Relaxed structures from a DFT study of these cases:
- N on O's site with added F near the interface of amorphous HfO2 on amorphous In2O3
- N on O's site near the interface of amorphous HfO2 on amorphous In2O3

They can include metastable forms and reference structures, such as a clean host or a free molecule. Learned potentials proposed many of the starting structures, and made any amorphous part.

A periodic cell (Hf40In52NO157, charge +7), relaxed in r2SCAN:
250
Lattice="11 0 0 0 11 0 0 0 26.2338" pbc="T T T"
O 10.972 9.44 0.011
O 7.794 3.748 0.074
Hf 7.84 8.088 0.245
In 2.088 5.443 0.346
O 9.598 6.933 0.251
O 5.923 9.425 0.325
O 0.003 4.474 0.428
Hf 5.93 5.283 0.393
O 4.155 6.255 0.418
In 9.858 0.15 0.668
O 1.179 0.799 0.657
O 7.83 1.011 0.81
In 4.262 8.229 0.956
O 2.767 3.538 1.119
O 2.548 9.443 1.206
In 5.977 0.241 1.544
O 8.679 9.482 1.492
In 0.801 2.783 1.633
O 6.946 6.905 1.62
O 3.966 1.132 1.675
In 0.611 8.425 1.768
In 10.179 5.637 2.03
O 10.038 1.708 2.121
O 1.69 6.652 2.076
In 8.11 2.764 2.183
O 5.549 4.605 2.243
In 2.339 0.132 2.518
O 6.191 2.017 2.702
In 4.253 3.011 2.805
O 8.545 4.686 2.953
O 4.553 7.647 3.031
O 0.464 4.347 3.05
O 10.206 7.474 3.132
O 0.612 10.04 3.23
In 6.851 5.868 3.381
In 8.223 9.075 3.407
O 6.275 10.176 3.486
O 1.59 1.828 3.595
In 3.021 6.359 3.598
In 10.461 0.998 4.095
O 8.332 2.006 4.215
O 3.307 4.449 4.331
O 3.225 10.381 4.516
In 6.498 1.093 4.643
O 7.898 7.423 4.591
In 4.804 8.997 4.593
O 9.111 10.463 4.637
O 4.482 2.054 4.753
In 1.215 3.76 4.83
In 10.079 6.844 5.123
In 1.316 9.372 5.12
O 6.267 5.146 5.206
O 2.571 7.651 5.234
O 10.508 2.595 5.473
In 8.527 3.441 5.699
In 2.914 1.125 5.811
In 4.866 3.81 5.912
O 0.673 5.602 5.908
O 0.998 0.23 6.037
O 8.948 5.448 6.227
O 10.609 8.618 6.18
O 5.41 8.005 6.272
O 6.656 2.647 6.362
In 7.047 6.614 6.444
O 6.611 10.778 6.387
O 1.85 2.84 6.637
In 8.687 10 6.561
In 2.365 6.482 7.002
In 0.047 1.671 7.361
O 4.031 5.084 7.401
O 7.913 8.286 7.54
O 4.049 1.773 7.575
In 10.493 4.965 7.726
O 3.748 9.969 7.732
O 9.407 3.103 7.767
In 6.084 1.306 7.908
In 5.98 9.196 7.93
O 9.925 10.918 8.02
In 0.011 8.944 8.296
O 1.835 7.926 8.437
In 2.826 3.378 8.451
O 1.492 5.064 8.507
O 7.161 5.611 8.461
O 10.38 6.899 8.52
O 1.949 10.634 8.724
N 3.155 10.246 8.769
O 5.098 7.774 9.137
O 6.904 10.738 9.103
In 5.199 5.619 9.193
O 1.121 2.214 9.321
O 6.173 2.811 9.288
In 8.488 7.159 9.291
In 8.035 3.676 9.404
O 9.738 4.809 9.902
O 9.617 8.979 9.945
O 3.713 10.268 9.9
In 1.091 6.539 9.978
In 8.861 10.94 10.041
O 3.92 4.112 10.101
O 9.055 2.003 10.543
In 1.871 0.731 10.7
In 10.898 3.27 10.686
O 7.545 7.495 11.065
In 4.731 8.163 11.106
O 0.059 0.06 11.158
In 5.245 2.707 11.188
O 2.738 7.328 11.199
O 5.193 6.108 11.302
O 7.149 4.062 11.42
O 1.275 4.789 11.456
O 3.305 1.721 11.674
O 0.041 7.161 11.694
In 3.331 5.248 11.867
In 9.235 8.223 12.103
O 6.471 1.351 12.207
O 8.497 10.241 12.222
In 7.047 5.914 12.363
In 8.19 2.576 12.476
O 10.223 3.397 12.748
In 10.677 5.418 12.947
O 5.596 8.83 12.887
O 4.501 3.763 13.016
In 1.587 7.844 12.968
In 10.339 10.942 13.068
In 6.649 10.582 13.197
O 8.874 6.419 13.284
In 2.951 2.46 13.629
O 3.116 9.045 13.555
O 10.727 8.976 13.638
O 3.183 6.263 13.727
O 1.123 0.96 13.848
O 9.262 1.474 14.047
O 5.856 6.118 14.106
O 1.407 3.879 14.217
O 7.252 3.445 14.273
Hf 4.568 7.769 14.502
O 3.963 0.986 14.641
O 0.611 6.525 14.587
Hf 10.981 2.562 14.704
Hf 5.463 4.218 14.837
In 2.418 10.54 14.786
O 6.96 0.322 15.186
O 8.534 8.68 15.261
Hf 2.255 5.489 15.454
Hf 10.488 8.089 15.565
Hf 7.939 2.198 15.74
O 9.67 3.621 15.745
O 3.56 3.876 15.674
O 5.96 8.327 15.738
O 1.276 9.089 15.748
O 3.3 7.118 16.143
O 5.91 2.588 16.341
O 3.792 9.884 16.327
Hf 4.976 0.592 16.39
O 9.391 6.468 16.39
Hf 7.347 7.09 16.377
O 9.318 0.855 16.547
O 0.99 1.961 16.452
O 6.035 5.354 16.475
Hf 8.168 10.131 16.65
O 10.163 9.512 17.131
O 1.635 4.906 17.279
Hf 9.36 4.731 17.427
Hf 2.492 8.615 17.369
O 8.029 3.18 17.594
O 6.392 10.782 17.576
Hf 0.058 0.648 17.722
O 3.688 1.238 17.75
Hf 2.542 3.042 17.707
O 7.713 8.417 17.779
O 0.757 7.463 17.946
Hf 6.266 4.068 17.992
O 1.511 10.311 18.166
O 7.67 5.682 18.26
O 4.346 3.649 18.441
O 10.627 4.458 18.856
O 8.591 10.371 18.915
O 1.489 1.694 18.995
Hf 10.232 8.629 19.037
O 10.063 1.633 19.155
O 3.346 9.045 19.204
Hf 1.262 5.835 19.286
Hf 6.65 9.7 19.254
Hf 3.002 0.141 19.487
O 3.185 6.279 19.481
O 5.893 7.892 19.475
O 2.151 3.905 19.62
O 9.107 7.273 19.914
O 5.054 10.788 19.958
O 6.172 4.457 20.052
Hf 0.264 2.974 20.231
Hf 7.2 6.412 20.227
O 10.633 10.016 20.385
Hf 4.158 3.724 20.494
O 0.56 7.534 20.497
Hf 4.079 7.622 20.522
Hf 8.977 0.618 20.569
O 7.298 1.839 20.701
O 3.745 1.76 20.802
O 0.366 4.969 21.187
O 7.272 10.285 21.151
O 8.5 5.141 21.267
O 2.047 10.762 21.29
O 9.653 2.504 21.481
O 5.529 6.575 21.481
Hf 5.7 0.842 21.589
Hf 9.96 6.546 21.835
Hf 0.969 9.11 21.804
Hf 7.547 3.528 21.931
O 1.184 2.477 22.026
O 3.27 4.714 21.968
O 7.855 7.598 22.023
O 2.853 8.092 22.052
O 5.453 2.909 22.181
O 9.409 0.13 22.497
O 10.114 8.504 22.643
O 4.355 10.962 22.785
Hf 2.594 1.119 22.87
Hf 1.416 4.461 22.99
Hf 8.159 9.532 22.953
O 0.804 6.521 23.163
O 6.555 4.824 23.256
Hf 10.338 1.781 23.388
Hf 6.472 6.855 23.375
O 6.878 0.406 23.605
Hf 4.537 4.395 23.623
O 8.358 2.937 23.678
O 6.261 8.896 23.676
O 9.376 6.217 23.845
O 4.552 6.48 23.838
O 0.946 0.598 23.916
O 3.107 2.83 23.858
O 1.248 9.033 23.882
O 10.929 3.646 24.049
Hf 2.697 7.333 24.02
O 2.59 5.212 24.501
Hf 5.163 10.371 24.578
Hf 10.578 7.779 24.702
O 8.741 8.922 24.817
O 3.281 0.447 24.924
O 9.441 1.171 25.115
O 3.602 8.913 25.064
Hf 7.488 1.818 25.181
In 9.404 4.62 25.186
O 6.885 6.611 25.366
O 5.095 3.812 25.501
Hf 1.806 10.216 25.513
O 5.611 1.081 25.713
O 1.353 7.255 25.685
In 3.71 2.206 25.965

A periodic cell (Hf40In52NO157, charge +6, net moment 1 μB), relaxed in r2SCAN:
250
Lattice="11 0 0 0 11 0 0 0 26.2338" pbc="T T T"
O 10.964 9.422 0.011
O 7.792 3.735 0.069
O 9.592 6.915 0.248
In 2.082 5.429 0.345
Hf 7.836 8.07 0.255
O 5.92 9.411 0.32
O 10.999 4.467 0.431
Hf 5.926 5.272 0.401
O 4.152 6.24 0.411
O 1.175 0.783 0.641
In 9.849 0.135 0.662
O 7.823 0.99 0.799
In 4.253 8.218 0.947
O 2.765 3.527 1.112
O 2.545 9.438 1.204
In 5.976 0.226 1.546
O 8.676 9.463 1.498
In 0.797 2.77 1.631
O 6.947 6.883 1.628
O 3.966 1.119 1.671
In 0.61 8.419 1.777
In 10.184 5.629 2.045
O 10.028 1.696 2.1
O 1.685 6.643 2.067
In 8.112 2.751 2.18
O 5.545 4.589 2.245
In 2.343 0.123 2.533
O 6.196 2.005 2.696
In 4.252 2.992 2.822
O 8.541 4.675 2.943
O 4.538 7.629 3.008
O 0.471 4.341 3.053
O 10.208 7.467 3.145
O 0.614 10.026 3.229
In 6.846 5.841 3.4
In 8.225 9.055 3.418
O 1.551 1.822 3.535
O 6.279 10.16 3.477
In 3.017 6.332 3.589
In 10.463 0.99 4.084
O 8.348 1.995 4.204
O 3.316 4.426 4.322
O 3.226 10.371 4.512
In 6.508 1.088 4.642
O 7.9 7.398 4.595
In 4.792 8.98 4.566
O 9.126 10.443 4.635
O 4.479 2.007 4.746
In 1.231 3.727 4.827
In 10.088 6.837 5.147
In 1.315 9.364 5.126
O 6.243 5.125 5.223
O 2.556 7.634 5.207
O 10.521 2.574 5.474
In 8.554 3.424 5.711
In 2.983 1.053 5.921
O 0.663 5.576 5.903
O 1.024 0.224 6.028
In 4.865 3.749 5.958
O 8.942 5.444 6.24
O 5.401 7.976 6.226
O 10.62 8.613 6.215
O 6.695 2.626 6.343
O 6.619 10.789 6.38
In 7.038 6.6 6.455
O 1.901 2.815 6.598
In 8.696 10.01 6.569
In 2.378 6.444 6.972
In 0.084 1.67 7.36
O 4.057 5.112 7.402
O 4.162 1.97 7.512
O 7.862 8.327 7.524
O 3.81 10.159 7.711
O 9.405 3.1 7.764
In 10.478 4.96 7.766
In 6.127 1.329 7.926
In 5.876 9.234 7.862
O 9.903 10.954 8.014
In 0.092 8.97 8.324
In 2.841 3.423 8.443
O 1.83 7.804 8.432
O 1.488 5.044 8.467
O 7.201 5.646 8.504
O 10.336 6.907 8.575
O 1.848 10.463 8.727
N 3.083 9.926 8.766
O 5.135 7.788 9.124
O 6.859 10.725 9.099
O 1.211 2.201 9.226
In 5.221 5.666 9.21
O 6.23 2.834 9.306
In 8.452 7.301 9.273
In 8.087 3.726 9.45
O 9.902 4.671 9.965
In 1.055 6.441 9.984
O 9.724 9.099 9.995
O 3.651 10.169 9.981
In 8.77 10.976 10.003
O 3.959 4.154 10.098
In 2.066 0.683 10.515
O 8.945 1.997 10.553
In 10.945 3.007 10.762
In 4.599 8.272 11.049
O 7.583 7.572 11.071
In 5.266 2.732 11.184
O 2.687 7.302 11.196
O 0.178 0.719 11.271
O 5.175 6.21 11.322
O 7.155 4.121 11.448
O 1.301 4.719 11.475
O 3.355 1.75 11.645
O 0.027 7.15 11.679
In 3.342 5.259 11.864
In 9.259 8.258 12.119
O 6.463 1.377 12.243
O 8.531 10.29 12.208
In 7.028 5.994 12.352
In 8.171 2.606 12.507
O 10.207 3.385 12.795
In 10.652 5.397 12.864
O 5.576 8.855 12.853
In 10.373 0.019 13.02
O 4.501 3.782 13.035
In 1.577 7.817 12.965
In 6.661 10.586 13.185
O 8.877 6.445 13.284
O 3.099 9.045 13.533
In 2.936 2.442 13.578
O 10.756 9.037 13.589
O 3.203 6.261 13.738
O 1.117 0.961 13.964
O 9.252 1.481 14.08
O 5.891 6.142 14.138
O 1.429 3.866 14.233
O 7.247 3.459 14.303
Hf 4.572 7.783 14.464
O 3.955 0.999 14.642
O 0.598 6.522 14.553
Hf 10.975 2.582 14.723
Hf 5.452 4.228 14.844
In 2.419 10.527 14.79
O 6.953 0.329 15.185
O 8.524 8.698 15.212
Hf 2.252 5.492 15.447
Hf 10.469 8.091 15.519
O 3.565 3.901 15.716
O 5.95 8.361 15.711
O 1.266 9.062 15.737
Hf 7.938 2.202 15.755
O 9.66 3.632 15.771
O 3.302 7.13 16.135
Hf 7.319 7.093 16.33
O 3.779 9.898 16.337
Hf 4.97 0.606 16.383
O 5.904 2.595 16.354
O 9.376 6.489 16.384
O 0.967 2.012 16.504
O 6.022 5.366 16.49
O 9.307 0.852 16.573
Hf 8.159 10.127 16.63
O 10.145 9.481 17.109
O 1.633 4.929 17.286
Hf 9.349 4.752 17.435
Hf 2.483 8.608 17.357
O 8.025 3.191 17.61
O 6.394 10.801 17.574
Hf 0.054 0.663 17.727
O 3.678 1.246 17.749
Hf 2.536 3.056 17.705
O 7.672 8.419 17.74
Hf 6.26 4.075 17.998
O 0.766 7.463 17.971
O 1.495 10.311 18.156
O 7.661 5.689 18.268
O 4.346 3.648 18.455
O 10.622 4.465 18.86
O 8.599 10.348 18.915
O 1.486 1.689 19.015
Hf 10.237 8.632 19.029
O 10.053 1.634 19.163
O 3.332 9.04 19.2
Hf 6.649 9.697 19.238
Hf 1.263 5.835 19.29
Hf 2.993 0.14 19.477
O 3.189 6.27 19.502
O 5.889 7.894 19.476
O 2.145 3.904 19.622
O 9.1 7.285 19.906
O 5.048 10.78 19.951
O 6.171 4.455 20.064
Hf 0.258 2.974 20.231
Hf 7.196 6.415 20.228
O 10.634 10.016 20.387
Hf 4.155 3.719 20.498
O 0.553 7.53 20.511
Hf 4.077 7.629 20.523
Hf 8.974 0.606 20.568
O 7.295 1.831 20.699
O 3.744 1.754 20.803
O 7.268 10.277 21.144
O 0.361 4.965 21.193
O 8.501 5.14 21.262
O 2.049 10.756 21.288
O 9.648 2.5 21.483
O 5.526 6.581 21.483
Hf 5.695 0.833 21.581
Hf 9.956 6.547 21.834
Hf 0.965 9.109 21.808
Hf 7.544 3.524 21.924
O 1.179 2.475 22.027
O 3.265 4.705 21.974
O 7.856 7.591 22.026
O 2.849 8.09 22.056
O 5.451 2.899 22.183
O 9.402 0.125 22.496
O 10.11 8.503 22.649
O 4.354 10.955 22.782
Hf 2.59 1.112 22.868
Hf 1.41 4.455 22.991
Hf 8.151 9.528 22.955
O 6.55 4.819 23.248
O 0.799 6.516 23.166
Hf 10.332 1.778 23.386
Hf 6.468 6.849 23.377
O 6.877 0.391 23.605
Hf 4.534 4.386 23.626
O 8.349 2.927 23.672
O 6.25 8.888 23.667
O 9.373 6.21 23.844
O 4.548 6.471 23.837
O 0.94 0.592 23.908
O 3.105 2.82 23.86
O 1.244 9.028 23.886
Hf 2.691 7.325 24.021
O 10.922 3.641 24.052
O 2.586 5.203 24.5
Hf 5.158 10.362 24.576
Hf 10.573 7.774 24.705
O 8.727 8.91 24.819
O 3.276 0.437 24.918
O 9.436 1.161 25.11
O 3.6 8.903 25.064
Hf 7.482 1.81 25.178
In 9.402 4.621 25.196
O 6.878 6.601 25.368
O 5.098 3.8 25.499
Hf 1.799 10.214 25.52
O 5.605 1.071 25.708
O 1.349 7.243 25.682
In 3.708 2.195 25.968

A periodic cell (Hf40In52NO157, charge +4, net moment 1 μB), relaxed in r2SCAN:
250
Lattice="11 0 0 0 11 0 0 0 26.2338" pbc="T T T"
O 10.911 9.427 0.014
Hf 5.998 5.162 0.326
O 4.329 6.29 0.308
O 9.658 6.987 0.328
Hf 7.81 8.031 0.336
In 2.375 5.522 0.404
O 5.856 9.315 0.394
O 1.061 0.848 0.615
In 9.745 0.055 0.69
O 7.747 0.886 0.709
O 10.027 3.999 0.721
O 2.565 3.54 1.043
O 2.594 9.592 1.13
In 4.143 8.152 1.162
O 7.381 6.382 1.548
In 5.917 0.212 1.572
In 0.592 2.78 1.591
O 3.953 1.251 1.739
In 0.639 8.349 1.68
O 8.554 9.392 1.68
In 8.082 2.796 1.9
O 2.275 6.988 1.963
In 9.742 5.563 2.104
O 9.818 1.572 2.226
O 5.495 4.506 2.181
In 2.272 0.197 2.502
O 6.42 1.938 2.821
In 4.154 3.075 2.859
O 0.601 4.515 2.932
O 4.9 7.553 3.043
O 10.786 7.057 3.139
O 0.625 10.014 3.096
O 8.393 4.378 3.297
O 1.365 1.855 3.435
In 6.401 6.039 3.373
O 5.975 10.186 3.518
In 7.973 9.329 3.68
In 1.908 6.126 3.777
In 10.357 0.885 4.106
O 3.15 4.446 4.343
O 7.729 7.37 4.379
In 4.474 8.853 4.587
O 3.032 10.463 4.65
In 6.352 1.009 4.709
O 4.419 2.136 4.725
O 9.788 9.075 4.71
In 1.153 3.516 4.806
O 8.359 0.188 4.864
In 10.066 7.097 5.139
O 2.544 7.729 5.12
In 1.161 9.446 5.113
O 10.215 2.721 5.239
O 6.315 5.107 5.261
In 8.394 3.787 5.415
O 0.761 5.671 5.647
O 0.231 0.203 5.863
In 4.739 3.928 5.91
O 6.854 2.582 6.089
In 3.359 0.955 6.187
O 8.986 5.681 6.159
O 5.34 8.033 6.249
O 5.415 0.087 6.43
In 7.043 6.766 6.371
O 1.805 2.481 6.589
In 9.371 10.017 6.556
O 0.157 8.54 6.745
In 2.36 6.606 6.995
O 7.931 8.565 7.28
In 10.912 1.813 7.367
O 4.053 5.306 7.41
O 4.295 2.439 7.497
O 9.354 3.28 7.69
In 10.364 5.119 7.686
In 5.917 9.428 7.723
In 6.232 1.618 7.857
O 9.942 0.17 8.216
O 1.4 4.963 8.186
O 2.927 10.808 8.162
O 7.334 5.661 8.403
In 2.774 3.458 8.506
N 3.898 9.955 8.625
O 10.179 6.896 8.733
O 1.961 7.576 8.773
In 0.281 8.854 8.832
O 6.951 10.955 8.858
O 5.816 7.825 9.13
In 5.375 5.607 9.189
In 8.177 7.518 9.195
O 6.416 3.04 9.33
O 1.227 2.149 9.362
In 8.341 3.829 9.568
O 9.445 9.141 9.885
In 8.711 0.118 9.995
O 10.274 4.576 10.013
In 0.978 6.063 9.97
O 3.969 10.04 9.956
O 3.981 4.251 10.089
In 2.296 0.518 10.211
O 1.025 9.969 10.549
O 9.205 2.039 10.685
In 5.056 8.211 11.036
In 5.302 2.783 11.13
In 0.152 2.971 11.103
O 7.653 7.618 11.218
O 5.456 6.121 11.347
O 3.111 7.364 11.295
O 3.496 1.678 11.376
O 7.426 4.303 11.472
O 0.191 7.204 11.517
O 1.54 4.75 11.606
In 9.429 8.411 11.941
In 3.552 5.434 11.996
In 1.679 8.636 12.03
O 6.563 1.401 12.059
O 8.604 10.44 12.118
In 8.184 2.713 12.541
In 7.308 6.082 12.567
O 0.804 1.628 12.755
O 10.108 3.735 12.925
O 5.543 8.952 12.929
O 4.482 3.712 13.001
In 10.93 5.614 12.96
In 6.726 10.626 13.122
In 2.803 2.4 13.228
O 0.002 9.1 13.342
O 9.228 6.853 13.438
O 2.967 9.162 13.553
In 10.029 10.887 13.645
O 9.109 1.654 14.1
O 3.803 6.109 14.088
O 1.53 3.912 14.242
O 7.047 3.41 14.294
O 6.456 6.044 14.454
O 3.558 1.067 14.639
Hf 10.998 2.669 14.622
Hf 4.378 8.143 14.664
O 8.755 9.385 14.701
Hf 5.322 4.322 14.845
O 0.636 6.415 14.765
In 2.104 10.518 14.837
O 6.761 0.404 15.098
O 0.349 0.585 15.194
Hf 10.319 8.013 15.217
Hf 2.325 5.523 15.507
O 6.126 8.477 15.568
O 9.573 3.641 15.728
O 1.092 8.877 15.726
Hf 7.847 2.22 15.755
O 3.517 3.87 15.89
O 3.752 9.775 16.08
Hf 4.829 0.647 16.244
O 9.066 6.515 16.247
O 3.282 7.215 16.266
O 5.814 2.592 16.388
Hf 7.026 6.867 16.37
Hf 7.974 10.027 16.477
O 9.047 0.778 16.639
O 0.822 2.488 16.624
O 5.649 5.356 16.68
O 9.874 9.174 16.967
Hf 9.288 4.774 17.353
O 1.716 5.078 17.388
Hf 2.237 8.576 17.35
Hf 0.011 0.833 17.455
O 6.201 10.767 17.484
O 7.977 3.235 17.597
O 3.55 1.171 17.664
Hf 2.496 3.137 17.674
O 7.497 8.384 17.664
O 1.355 10.401 17.949
Hf 6.167 4.004 18.041
O 0.678 7.473 18.118
O 7.54 5.655 18.253
O 4.319 3.472 18.571
O 10.555 4.486 18.819
Hf 10.034 8.622 18.935
O 8.482 10.275 18.883
O 1.416 1.687 18.985
O 9.983 1.581 19.089
Hf 6.534 9.676 19.13
O 3.128 9.053 19.181
Hf 2.852 0.148 19.409
Hf 1.194 5.825 19.356
O 5.777 7.871 19.441
O 3.127 6.25 19.605
O 2.067 3.892 19.662
O 8.994 7.238 19.888
O 4.921 10.736 19.924
O 6.1 4.423 20.123
Hf 0.163 2.941 20.169
Hf 7.091 6.399 20.216
O 10.512 9.95 20.355
Hf 8.912 0.544 20.487
Hf 4.052 3.667 20.545
Hf 3.987 7.679 20.515
O 0.435 7.458 20.616
O 7.197 1.776 20.668
O 3.624 1.697 20.839
O 7.163 10.214 21.116
O 0.243 4.902 21.237
O 8.397 5.111 21.265
O 1.929 10.728 21.257
O 9.553 2.453 21.438
Hf 5.609 0.746 21.543
O 5.439 6.604 21.48
Hf 9.865 6.51 21.828
Hf 0.83 9.089 21.793
Hf 7.433 3.481 21.868
O 1.055 2.428 22.015
O 3.153 4.686 22.005
O 7.779 7.546 22.037
O 2.741 8.089 22.059
O 5.36 2.839 22.194
O 9.315 0.078 22.452
O 10.002 8.458 22.682
Hf 2.525 1.077 22.809
O 4.282 10.9 22.789
Hf 8.069 9.477 22.939
Hf 1.318 4.394 23.023
O 0.701 6.45 23.227
Hf 10.271 1.714 23.329
O 6.461 4.774 23.273
Hf 6.376 6.819 23.377
O 6.805 0.316 23.577
O 8.275 2.876 23.64
Hf 4.43 4.36 23.629
O 6.166 8.85 23.666
O 0.868 0.515 23.848
O 2.966 2.803 23.827
O 4.453 6.449 23.805
O 9.286 6.138 23.879
O 1.126 8.956 23.906
Hf 2.597 7.301 23.992
O 10.872 3.546 24.14
O 2.514 5.183 24.529
Hf 5.032 10.263 24.604
Hf 10.497 7.695 24.733
O 3.187 0.444 24.896
O 8.634 8.845 24.867
O 3.484 8.894 25.005
O 9.375 1.077 25.074
Hf 7.396 1.639 25.071
In 9.182 4.447 25.064
O 6.849 6.607 25.362
O 4.897 3.782 25.506
Hf 1.715 10.216 25.468
O 5.507 0.982 25.72
O 1.293 7.175 25.749
In 3.584 2.176 25.964
O 7.479 3.596 26.166

A periodic cell (Hf40In52NO157, charge +5), relaxed in r2SCAN:
250
Lattice="11 0 0 0 11 0 0 0 26.2338" pbc="T T T"
O 10.957 9.408 0.013
O 7.788 3.724 0.058
O 9.581 6.897 0.243
In 2.079 5.421 0.348
Hf 7.83 8.059 0.263
O 5.915 9.405 0.314
O 10.999 4.465 0.437
Hf 5.915 5.266 0.406
O 4.145 6.237 0.398
O 1.17 0.773 0.628
In 9.843 0.124 0.66
O 7.816 0.978 0.792
In 4.248 8.211 0.95
O 2.761 3.521 1.108
O 2.543 9.438 1.205
In 5.973 0.221 1.547
O 8.674 9.449 1.502
In 0.792 2.763 1.63
O 6.923 6.876 1.624
O 3.962 1.11 1.671
In 0.611 8.416 1.788
O 10.022 1.686 2.087
In 10.197 5.624 2.064
O 1.679 6.633 2.066
In 8.113 2.743 2.178
O 5.529 4.58 2.242
In 2.353 0.116 2.561
O 6.193 2.005 2.69
In 4.244 2.974 2.847
O 8.528 4.675 2.909
O 4.515 7.621 3.001
O 0.47 4.329 3.067
O 10.21 7.463 3.153
O 0.614 10.021 3.224
In 6.837 5.83 3.402
In 8.226 9.059 3.432
O 1.527 1.823 3.494
O 6.282 10.155 3.46
In 3.001 6.32 3.604
In 10.47 0.983 4.083
O 8.359 1.99 4.19
O 3.31 4.409 4.322
In 4.791 8.983 4.546
O 3.224 10.36 4.514
In 6.508 1.102 4.642
O 7.888 7.387 4.581
O 9.149 10.431 4.644
O 4.468 1.969 4.76
In 1.245 3.687 4.836
In 1.304 9.365 5.133
O 6.193 5.142 5.219
In 10.084 6.838 5.165
O 2.518 7.62 5.204
O 10.524 2.557 5.483
In 8.57 3.4 5.728
O 0.645 5.548 5.898
O 1.042 0.23 6.004
In 4.856 3.742 5.982
In 3.061 0.974 6.068
O 8.918 5.434 6.219
O 5.372 7.974 6.203
O 10.623 8.606 6.233
O 6.718 2.627 6.334
O 6.648 10.808 6.348
In 7.015 6.601 6.452
O 1.922 2.771 6.601
In 8.701 10.03 6.59
In 2.348 6.427 6.971
In 0.116 1.665 7.364
O 4.042 5.166 7.41
O 4.248 2.183 7.48
O 7.829 8.341 7.481
O 3.994 10.508 7.722
O 9.411 3.099 7.782
In 10.442 4.969 7.77
In 5.818 9.281 7.808
In 6.124 1.332 7.931
O 9.935 10.959 8.018
In 0.132 8.973 8.35
In 2.837 3.453 8.456
O 1.443 5 8.464
O 7.205 5.634 8.506
O 1.758 7.695 8.46
O 10.26 6.898 8.584
N 3.191 9.795 8.682
O 1.935 10.402 8.651
O 6.923 10.726 9.047
O 5.273 7.808 9.132
O 1.24 2.187 9.215
In 5.222 5.702 9.208
In 8.384 7.365 9.252
O 6.288 2.788 9.351
In 8.113 3.733 9.481
O 9.944 4.644 10.013
In 1 6.387 9.99
O 9.737 9.115 10.001
O 3.703 10.172 9.994
In 8.783 10.991 9.988
O 3.989 4.179 10.099
In 2.143 0.626 10.418
O 8.981 1.99 10.589
In 10.995 2.968 10.778
In 4.544 8.339 10.992
O 7.595 7.595 11.087
In 5.267 2.731 11.186
O 2.667 7.297 11.191
O 0.275 0.737 11.279
O 5.166 6.266 11.329
O 7.164 4.138 11.468
O 1.319 4.706 11.5
O 3.347 1.778 11.606
O 0.016 7.139 11.685
In 3.355 5.279 11.856
In 9.27 8.271 12.11
O 8.542 10.306 12.206
O 6.462 1.39 12.271
In 7.021 6.022 12.346
In 8.176 2.613 12.517
O 10.22 3.38 12.817
O 5.558 8.87 12.841
In 10.632 5.394 12.855
In 10.392 0.039 12.987
O 4.5 3.79 13.046
In 1.571 7.816 12.95
In 6.668 10.582 13.175
O 8.873 6.46 13.3
In 2.921 2.433 13.528
O 3.082 9.047 13.539
O 10.76 9.05 13.58
O 3.215 6.259 13.745
O 1.108 0.963 13.986
O 9.255 1.478 14.089
O 5.912 6.151 14.155
O 7.249 3.465 14.317
O 1.448 3.858 14.252
Hf 4.575 7.792 14.425
O 0.598 6.525 14.549
O 3.938 1.018 14.646
Hf 10.977 2.588 14.726
Hf 5.447 4.229 14.846
In 2.41 10.531 14.792
O 6.947 0.332 15.187
O 8.51 8.705 15.196
Hf 2.256 5.498 15.446
Hf 10.457 8.094 15.496
O 5.93 8.378 15.696
O 1.25 9.068 15.744
Hf 7.939 2.201 15.757
O 9.661 3.632 15.781
O 3.575 3.922 15.752
O 3.298 7.143 16.133
Hf 7.299 7.099 16.293
Hf 4.965 0.616 16.376
O 5.902 2.598 16.358
O 9.363 6.498 16.379
O 3.761 9.92 16.351
O 0.968 2.018 16.517
O 6.024 5.37 16.497
O 9.303 0.848 16.583
Hf 8.15 10.125 16.624
O 10.128 9.461 17.104
O 1.629 4.938 17.29
Hf 2.478 8.607 17.349
Hf 9.344 4.763 17.435
O 8.024 3.193 17.612
O 6.389 10.812 17.576
Hf 0.053 0.669 17.727
Hf 2.539 3.066 17.699
O 7.637 8.418 17.718
O 3.677 1.252 17.755
Hf 6.261 4.077 18.001
O 0.77 7.461 17.984
O 1.473 10.303 18.174
O 7.66 5.684 18.281
O 4.347 3.649 18.464
O 10.616 4.466 18.862
O 8.597 10.335 18.915
O 1.483 1.688 19.02
Hf 10.245 8.636 19.029
O 10.048 1.63 19.164
O 3.327 9.037 19.197
Hf 6.643 9.695 19.229
Hf 1.262 5.835 19.291
Hf 2.987 0.14 19.473
O 3.188 6.265 19.515
O 5.886 7.894 19.482
O 2.143 3.903 19.621
O 9.098 7.293 19.901
O 5.042 10.775 19.954
O 6.171 4.45 20.073
Hf 0.254 2.973 20.228
Hf 7.195 6.415 20.227
O 10.626 10.016 20.4
Hf 4.152 3.715 20.501
O 0.55 7.531 20.519
Hf 4.074 7.632 20.526
Hf 8.97 0.598 20.568
O 7.29 1.824 20.698
O 3.739 1.75 20.805
O 7.264 10.271 21.141
O 0.357 4.964 21.194
O 8.5 5.14 21.262
O 2.045 10.754 21.288
O 9.644 2.496 21.479
O 5.522 6.58 21.483
Hf 5.691 0.826 21.583
Hf 9.953 6.549 21.834
Hf 0.961 9.11 21.815
Hf 7.538 3.522 21.917
O 1.174 2.475 22.028
O 3.259 4.699 21.976
O 7.854 7.587 22.027
O 2.847 8.091 22.061
O 5.447 2.891 22.185
O 9.391 0.124 22.498
O 10.105 8.503 22.655
O 4.348 10.95 22.782
Hf 2.585 1.108 22.869
Hf 1.403 4.453 22.992
Hf 8.143 9.526 22.957
O 6.545 4.814 23.242
O 0.795 6.515 23.166
Hf 10.323 1.779 23.385
Hf 6.464 6.843 23.377
O 6.871 0.381 23.603
Hf 4.528 4.381 23.628
O 8.338 2.913 23.661
O 6.24 8.882 23.66
O 9.37 6.208 23.842
O 4.543 6.466 23.835
O 0.931 0.589 23.901
O 3.1 2.815 23.861
O 1.24 9.025 23.892
Hf 2.687 7.322 24.025
O 10.91 3.643 24.053
O 2.581 5.198 24.5
Hf 5.151 10.355 24.578
Hf 10.568 7.772 24.708
O 8.716 8.903 24.821
O 3.271 0.432 24.916
O 9.431 1.156 25.108
O 3.596 8.897 25.066
Hf 7.478 1.807 25.177
In 9.4 4.633 25.212
O 6.874 6.591 25.365
O 5.094 3.793 25.497
Hf 1.793 10.216 25.532
O 5.6 1.066 25.704
O 1.343 7.234 25.681
In 3.704 2.188 25.974
